formula & symmetry & method & remark & result \\
\hline
SnLi2Te3 & Imm2, orthorhombic & TM & doubtful & hole effective mass (harmonic mean over directions) 0.948 m₀ \\
MoHfMn2O8 & Cmmm, orthorhombic & PBEsol+SOC & - & maximum local spin moment 2.552 μ_B; max. abs. orbital moment on a single atom 0.026 μ_B \\